Simulation summary

HSE06 on r2SCAN geometries gives a Zn atom (bonded to 4 O; 2.48 Å from the defect) at interstitial H (charge -1; as a hydroxyl; nearest metals Zn at 2.5 Å, Ga at 2.5 Å, Zn at 2.6 Å, Zn at 2.7 Å and Zn at 3.0 Å) in amorphous Ga-Zn oxide (Ga:Zn = 1:2) (remark: such values missed their lab check; a learned potential made the glass; metals trap two of the electrons, and in HSE06 such forms are almost never as stable as charge +1; includes a lasting rearrangement of the glass) a quadrupole coupling C_Q of ⁶⁷Zn of 28.9 MHz. HSE06 on r2SCAN geometries predicts that a Zn atom (bonded to 5 O; to 4 O without the defect; 2.76 Å from the defect) at interstitial H (charge +1; as a hydroxyl; nearest metals Zn at 2.4 Å, In at 2.6 Å, Zn at 2.8 Å, Ga at 3.2 Å and Ga at 3.4 Å) in In-Ga-Zn oxide (amorphous, 3:2:1 metal atomic ratio) (remark: such values missed their lab check; a learned potential made the glass; the sign means little, as η is near 1) has a quadrupole coupling C_Q of ⁶⁷Zn of 19.3 MHz. LAK on r2SCAN geometries gives a Zn atom (bonded to 5 O; 3.64 Å from the defect) at an O vacancy holding one H (charge -1; as H on metal; the missing O was bonded to 4 Zn; nearest metals Zn at 1.6 Å, Zn at 1.8 Å, Zn at 1.8 Å, Zn at 2.3 Å and Zn at 3.1 Å) in In-Ga-Zn oxide (amorphous, 1:3:6 metal atomic ratio) (remark: such values missed their lab check; a learned potential made the glass; metals trap two of the electrons, and in HSE06 such forms are almost never as stable as charge +1) a quadrupole coupling C_Q of ⁶⁷Zn of -18.3 MHz. LAK on r2SCAN geometries predicts that a Zn atom (bonded to 4 O; 3.01 Å from the defect) at interstitial H (charge -1; as a hydroxyl; nearest metals Zn at 2.4 Å, Zn at 2.4 Å, Zn at 2.6 Å, Zn at 2.8 Å and In at 2.9 Å) in amorphous In-Zn-O with In:Zn = 1:5 (remark: such values missed their lab check; a learned potential made the glass; it may ionize in a larger cell; metals trap two of the electrons, and in HSE06 such forms are almost never as stable as charge +1) has a quadrupole coupling C_Q of ⁶⁷Zn of -22.4 MHz. LAK on r2SCAN geometries gives a Zn atom (bonded to 6 O; 3.66 Å from the defect) at two interstitial H from a split H2 (charge 0; as one H on metal and a hydroxyl; the metals nearest to either H are Zn at 1.7 Å, In at 2.1 Å, Zn at 2.5 Å, Zn at 2.5 Å and In at 2.7 Å) in a-InGaZnO₄ obtained at a quenching rate of 270 K ps⁻¹ (remark: such values missed their lab check; a learned potential made the glass) a quadrupole coupling C_Q of ⁶⁷Zn of 12.1 MHz. r2SCAN predicts that a Zn atom (bonded to 5 O; 2.83 Å from the defect) at two interstitial H from a split H2 (charge 0; as one H on metal and a hydroxyl; the metals nearest to either H are Zn at 1.6 Å, In at 2.7 Å, In at 2.8 Å, Zn at 2.8 Å and In at 3.1 Å) in In-Ga-Zn oxide (amorphous, 2:1:2 metal atomic ratio) (remark: such values missed their lab check; a learned potential made the glass) has a quadrupole coupling C_Q of ⁶⁷Zn of 20.3 MHz and a field-gradient asymmetry η of 0.78. r2SCAN gives a Zn atom (with a share of the trapped electrons; neighbours O at 2.01, 2.03 and 2.04 Å; nearest metal Zn at 2.66 Å; 1.55 Å from the defect) at an O vacancy (charge 0; the missing O was bonded to 2 In and 2 Zn; nearest metals Zn at 1.6 Å, Zn at 1.7 Å, In at 2.0 Å, In at 2.3 Å and Ga at 3.3 Å) in In-Ga-Zn oxide (amorphous, 5:1:3 metal atomic ratio) (remark: such values missed their lab check; a learned potential made the glass; the structure isn't a minimum in HSE06; the sign means little, as η is near 1) a quadrupole coupling C_Q of ⁶⁷Zn of -10.3 MHz and a field-gradient asymmetry η of 0.91. LAK on r2SCAN geometries predicts that a Zn atom (bonded to 4 O at 1.91 to 2.03 Å) in In-Ga-Zn oxide (amorphous, 1:1:2 metal atomic ratio) (undefected host, quenched structure no. 7) (remark: such values missed their lab check; a learned potential made the glass) has a quadrupole coupling C_Q of ⁶⁷Zn of 35.6 MHz.